We ran r²SCAN on Ca4MgS5 in Immm and found that its elastic Debye temperature is 482.4 K.
When CaAuBiSe₃ (010) in P2₁/m (8.1 Å thick film) is calculated with r²SCAN, the ionization energy is 5.17 eV.
When layered LiMoO₂ in R-3m is calculated with PBEsol+DMFT, the largest lasting moment of a d shell in the paramagnet is 0.140 μB, the largest instantaneous moment of a d shell is 1.623 μB and the mass enhancement of the quasiparticles is 1.162.
When substitutional P on the Te site (3-fold site) in AgInZrTe₃ in P-1 (sublattice concentration 1/18) is calculated with PBEsol, the lattice constant a is 4.055 Å, the lattice constant b is 8.610 Å, the lattice constant c is 9.911 Å, the mean distance from the doped site to its 3 nearest neighbours is 2.536 Å and the change in volume per atom is -1.755 %.
We ran PBEsol on a neutral interstitial O atom in Sc₃Pd₂Ni in P4/mmm (24-atom cell, μi = μi(pure element)) and found that its formation energy is -3.07 eV.
When IrAu₂Zn₅ in I4/mmm is calculated with r²SCAN, the density of states within about 0.2 eV of the Fermi level is 0.248 states/eV per atom.
When a thin film exposing the (11-20) face of TiV₂C₂ (roughly 7 angstroms thick, using the ordered phase's crystallographic axes, outermost titanium atoms replaced by zirconium) is calculated with PBEsol, the density of states within about 0.2 eV of the Fermi level is 0.678 states/eV per atom, the spin polarisation near the Fermi level is 17.71 % and the largest spin moment on one atom is 0.371 μB.
When a neutral missing Fr atom in FrPbF₃ in R3c (30-atom supercell) is calculated with PBEsol (remark: doubtful: the moment doesn't fit the electron count, so bands are partly filled on this k-mesh), the net spin moment of the cell is 0.556 μB and the largest spin moment on one atom is 0.077 μB.
When LaYCo₂ in Amm2 is calculated with r²SCAN (remark: doubtful: a missing or small moment may come from starting with too little spin, or none), the formation energy is 0.06 eV/atom.
We ran PBEsol on La₃Cu (110) in P4/mmm (10.3 Å thick film) and found that its work function is 2.88 eV.
When the (100) surface of ScPd2Cu in I4/mmm (10.1 Å film) is calculated with LDA (remark: doubtful: it includes the strain energy of another functional's geometry), the surface energy is 1.97 J/m2.
We ran PBEsol on CuZnAs in F-43m and found that its volume is 15.7 Å³/atom.